According to DFT-r2SCAN, monoclinic Ca<sub>16</sub>Si<sub>14</sub>BAsN<sub>32</sub>(10-2) surface (space group #3) (remark: may be polar) has a surface energy per unit area of 1.6 J/m^2.
According to DFT-r2SCAN, Sc4O5 (space group I4/m) has an elastic shear modulus of 104 GPa and an elastic modulus of 259 GPa.
At the r2SCAN+U level, orthorhombic YWO<sub>4</sub> (space group #65) shows a volume of 13 Å3/atom.
According to r2SCAN+rVV10, the (110) surface of MgCd3Te4 (space group P-43m) has a surface energy per unit area of 0.4 J/m^2.
According to DFT-r2SCAN, cubic Gd<sub>3</sub>W<sub>2</sub>P<sub>3</sub>N<sub>12</sub> (space group #230) has a K<sub>0</sub> of 232 GPa.
According to a thermal average over PBEsol's bands (fitted to HSE06's, with spin-orbit coupling), hexagonal molybdenum diselenide (MoSe<sub>2</sub>) (space group #187) (carriers: electrons) has a conduction-band conductivity mass m*<sub>σ</sub> based on HSE06 band energies of 0.620 m_0.
At the G0W0@r2SCAN level, cubic CaScHg<sub>2</sub> (space group #225) shows an excited-electron lifetime at 2 eV from one-shot GW of 2.6 fs, an inelastic mean free path of electrons at 2 eV from one-shot GW of 1.0 nm, an inelastic mean free path of electrons at 5 eV from one-shot GW of 0.2 nm, a τ<sub>h</sub> at 2 eV (G₀W₀) of 2.4 fs and an inelastic scattering length of holes at 2 eV in the G0W0 approximation of 2.1 nm.
According to r2SCAN+U, monoclinic Ag<sub>2</sub>Zn<sub>2</sub>Fe(PO<sub>4</sub>)<sub>3</sub> (space group #4) has a ρ of 4.05 g/cm3 and an energy relative to the most stable decomposition products of 30 meV/atom.